First-principles data

Compound & Space group & Theory & Result \\
\hline
LiTlZnCl$_4$ & P2$_1$/m & r2SCAN+rVV10 & nearest-neighbour bond length d(Zn–Cl) 2.22 Å; nearest-neighbour bond length d(Li–Cl) 2.36 Å; nearest-neighbour bond length d(Tl–Cl) 3.18 Å \\
KPb2ScCl8 & P2/m & r2SCAN+rVV10 & electron DOS mass m$_{de}$ 1.5 m0; electron effective density of states (Nc) at 300 K 4.5e+19 cm^-3; energy offset of the second conduction band from the first 0.21 eV; m$_h$* 1.7 m0; hole density-of-states effective mass 2.0 m0; 300 K effective density of valence-band states N$_V$ 7.3e+19 cm^-3 \\
Y$_2$MgCu$_2$ & C2/c & r²SCAN & first-neighbor distance r(Cu–Cu) 2.38 Å; nearest-neighbour bond length d(Mg–Cu) 2.75 Å; nearest-neighbour bond length d(Y–Cu) 2.93 Å \\
Sc$_4$Pd$_5$Al & P4/mmm & r²SCAN & mean Bader charge on scandium atoms 1.60 e; mean Bader charge on palladium atoms -1.58 e; mean Bader charge on aluminum atoms 1.50 e \\
Zr$_2$Au$_3$Al$_5$ & Cmc2$_1$ & r²SCAN & average QTAIM atomic volume of Zr 15.6 Å3; average QTAIM atomic volume of Au 33.0 Å3; average QTAIM atomic volume of Al 9.2 Å3 \\
W3Te2Se4 & P3m1 & r²SCAN & r²SCAN energy gap without spin-orbit interaction 0.77 eV \\
CeMnSi & P4/nmm & r²SCAN & occupation n_5d per Ce atom 2.3; normalized first moment of the occupied Ce 5d projected density of states about E$_F$ -2.12 eV; occupation n_4f per Ce atom 1.1; normalized first moment of the occupied Ce 4f projected density of states about E$_F$ -0.34 eV; occupation n_3d per Mn atom 5.6; normalized first moment of the occupied Mn 3d projected density of states about E$_F$ -3.23 eV \\
Cs$_3$CaSn$_2$Br$_9$ & P-3m1 & r2SCAN with spin–orbit coupling & r2SCAN+SOC band gap 2.15 eV \\